At the r²SCAN+rVV10 level, Y6BiAs3Se2 (C2/m) shows a colour CIELAB (L*) of 60, a colour CIELAB (a*) of 0.00, a colour CIELAB (b*) of -7 and a colour CIELAB (C*) of 7. According to r2SCAN, Pd2CuBi (P4/mmm) has a colour CIELAB (L*) of 83, a colour CIELAB (a*) of 0.00, a colour CIELAB (b*) of 4 and a colour CIELAB (C*) of 4. At the r2SCAN level, Ca2NiZn7 (P-4m2) shows a colour CIELAB (L*) of 88, a colour CIELAB (a*) of 0.00, a colour CIELAB (b*) of 2 and a colour CIELAB (C*) of 2. According to r2SCAN, NbAgZn6 (P4/mmm) has a colour CIELAB (L*) of 77, a colour CIELAB (a*) of -2, a colour CIELAB (b*) of -1 and a colour CIELAB (C*) of 2.